Simulation summary

pristine α-Al2O3(0001), C atom (bonded to 3 H and B, and to Al of the surface) of intact adsorbed BMe3, surface coverage 0.73 nm⁻²; r2SCAN+rVV10; smallest bond length d(C–H) 1.09 Å; d_max(C–H) 1.12 Å; r(C-B) 1.72 Å; d(C–Al_surf) 2.13 Å; perpendicular height above the outermost heavy atom of the adsorbate-free substrate 2.3 Å
hydroxylated monoclinic ZrO2 (-111) facet with 4.5 μ-OH groups per nm², C atom (bonded to 3 H and C; one of 2 alike) of intact adsorbed ZnEt2, surface coverage 0.75 nm⁻²; r2SCAN+rVV10 (remark: a bond of the surface opens); smallest bond length d(C–H) 1.09 Å; d_max(C–H) 1.10 Å; r(C-C) 1.53 Å; perpendicular height above the outermost heavy atom of the adsorbate-free substrate 2.2 Å